Simulation summary

Q: What does r2SCAN give for the (301) surface of Cr2Ga4Lu in I4/mmm, #139?
A: The surface energy γ is 1.2 J/m2.

Q: What does r2SCAN+U give for MgO4Ti3 in R-3, #148?
A: The ΔE_f is -2.6 eV atom⁻¹.

Q: What does r2SCAN give for the (011) surface of CrGaNV in Pnma, #62?
A: The surface energy γ is 1.5 J/m2.

Q: What does r2SCAN give for Ba2Ca3O5 in P3?
A: The calculated energy gap is 2.1 eV.

Q: What does r2SCAN+U give for Ni3O6Os in R3, #146?
A: The calculated energy gap is 0.0 eV.

Task: estimate the PBEsol result for AlB4Fe2Mn2 in Immm, #71.
Answer: volume per atom 9 Å³/atom

Task: estimate the r2SCAN result for Si2Y5 in Pnma, #62.
Answer: ΔE_f -0.6 eV atom⁻¹

Task: estimate the r2SCAN result for orthorhombic CaNbO3.
Answer: K_0 179 GPa

Q: What does r2SCAN give for Y8Si in P-1?
A: The crystal density is 4.38 g cm⁻³, the energy relative to competing phases is 52 meV/atom, the cohesion energy is 4.36 eV atom⁻¹ and the total DOS at the Fermi energy is 0.71 per eV per atom.

Task: estimate the r2SCAN result for FeHfZn2 in P3m1, #156.
Answer: crystal density 10.00 g cm⁻³, energy relative to competing phases 58 meV/atom, cohesion energy 3.66 eV atom⁻¹ and total DOS at the Fermi energy 0.47 per eV per atom

Q: What does r2SCAN give for Cd2O5Sc2 in C2/m, #12?
A: The calculated minimum direct band gap is 2.43 eV.

Task: estimate the r2SCAN+U result for IrO6SiTi in P42nm, #102.
Answer: net magnetic moment μ 0.0 μB per atom